First-principles data

Task: estimate the r²SCAN ΔSCF on r²SCAN+rVV10 geometries result for an F atom (in C4F4; bonded to C; one of 2 alike) of reacted hexafluorobutadiene (split into C4F4 (on Mo) and 2 × F (on Mo)) on bare Mo(110) (coverage 0.89 per nm²) (remark: not checked against measurements; other products may be lower).
Answer: chemical shift ΔEb of the F 1s photoelectron line against C4F6 vapour (F on C, 1.31 Å from its non-hydrogen neighbour) once the substrate's work function before adsorption is added -4.10 eV, initial-state part of the F 1s shift (relative to F bonded to C in gaseous C4F6, 1.31 Å from its heavy neighbour, after adding the adsorbate-free surface's work function) -1.46 eV and final-state (screening) part of the F 1s shift (relative to F bonded to C in gaseous C4F6, 1.31 Å from its heavy neighbour, after adding the adsorbate-free surface's work function) -2.64 eV

Q: What does r²SCAN ΔSCF on r²SCAN+rVV10 geometries give for an F atom (bonded to B) of intact adsorbed BF3 on non-crystalline Al2O3 carrying 7.2 fluorine atoms per nm² of surface (areal coverage of 0.90 per square nanometer) (remark: not checked against measurements; one small patch, and a learned potential made the glass; the surface is metastable, as it has a lower form; a bond of the surface opens)?
A: The chemical shift ΔEb of the fluorine 1s binding energy relative to fluorine bonded to boron in BF3 vapour is -2.10 eV, the initial-state contribution to the F 1s core-level shift relative to F bonded to B in gas-phase BF3 is -0.84 eV and the final-state effect on the F 1s core-electron binding energy shift from F bonded to B in gaseous BF3 is -1.26 eV.

Q: What does r²SCAN ΔSCF on r²SCAN+rVV10 geometries give for an F atom (bonded to 3 Ru of the surface) of reacted NF3 (split into FN (on Ru) and 2 × F (on Ru)) on Ru(0001) surface with a 1/4 ML p(2×2) oxygen adlayer in hcp hollow sites (areal coverage of 0.99 per square nanometer) (remark: not checked against measurements; other products may be lower)?
A: The ΔBE(F 1s) vs. F bonded to N in NF3(g) (adsorbate-free surface work function Φ added) is -6.59 eV, the initial-state term of ΔEB(F 1s) relative to F attached to N in NF3 gas, after adding the work function Φ of the adsorbate-free surface is -2.26 eV and the F 1s BE shift due to final-state effects, referenced to F bound to N in NF3 vapor (WF of the adsorbate-free surface added to the BE) is -4.33 eV.

Task: estimate the PBEsol ΔSCF on r²SCAN geometries result for F on the O site paired with the O vacancy in MgO (charge +1, atom: F with 6 Mg at 2.16 to 2.25 Å, part of the defect) (remark: such values missed their lab check, which had only other elements).
Answer: ΔEB(F 1s) relative to F_O (q = +1) -0.24 eV

Q: What does HSE06 ΔSCF on r²SCAN+rVV10 geometries give for an F atom (in HF, which has no bond to the surface; bonded to H; donating an H bond to F) of reacted XeF2 (split into Xe (with no bond to the surface), HF (with H from the slab, with no bond to the surface) and F (on Si)) on 4H-SiC(0001), with one H on each top Si atom (coverage 1.02 per nm²) (remark: not checked against measurements; other products may be lower)?
A: The chemical shift ΔEb of the fluorine 1s binding energy relative to fluorine bonded to xenon in XeF2 vapour is 0.20 eV.

Task: estimate the HSE06 ΔSCF on r²SCAN+rVV10 geometries result for an F atom (bonded to C; F-C 1.33 Å; one of 3 alike) of intact adsorbed hexafluoroacetylacetone (enol) on clean amorphous InGaZnO4 surface (areal coverage of 0.86 per square nanometer) (remark: not checked against measurements; one small patch, and a learned potential made the glass; at best metastable, as a reacted form is lower; a bond of the surface opens).
Answer: F 1s binding energy shift relative to F bonded to C in gas-phase hexafluoroacetylacetone (1.34 Å from its heavy neighbor) -0.26 eV

Task: estimate the RPBE ΔSCF on r²SCAN+rVV10 geometries result for an F atom (bonded to Ir of the surface; one of 2 alike) of reacted XeF2 (split into Xe (on Ir) and 2 × F (on Ir)) on bare Ir(111) (coverage 0.98 per nm²) (remark: not checked against measurements; other products may be lower).
Answer: ΔBE(F 1s) vs. F bonded to Xe in XeF2(g) (adsorbate-free surface work function Φ added) -3.96 eV

Q: What does RPBE ΔSCF on r²SCAN+rVV10 geometries give for an F atom (bonded to Si, and to Ti of the surface; one of 4 alike) of intact adsorbed SiF4 on bare TiN(100) (coverage 0.86 per nm²) (remark: not checked against measurements)?
A: The ΔBE(F 1s) vs. F bonded to Si in SiF4(g) (adsorbate-free surface work function Φ added) is -4.85 eV.